{"compound": "reaction Ru(C6H6)(chd)* → Ru(cyclo[CCHCHCHCHCH])(chd)* + H* on Ru(0001) precovered with 7.5 H per nm²", "system": "1.59 nm² cell, chd: 1,3-cyclohexadiene", "method": "rev-vdW-DF2", "remark": "this method missed its lab check on clean surfaces' barriers; any barrier to entering the layer is left out", "energy of the activated complex relative to the reactant in the gas phase [eV]": -0.78}
{"compound": "reaction Mo(CH2CHCH2)Cp(CO)2* → Mo(CH2CHCH2)Cp(CO)* + CO* on Mo(110) precovered with 1.1 (Cp) per nm²", "system": "in-plane cell area 1.75 nm²", "method": "optB88-vdW//rev-vdW-DF2", "remark": "the same calculation in rev-vdW-DF2 missed its lab check on clean surfaces' barriers", "energy of the activated complex relative to the reactant in the gas phase [eV]": -4.54, "TS energy shift, covered minus clean surface, gas-referenced [eV]": -0.03}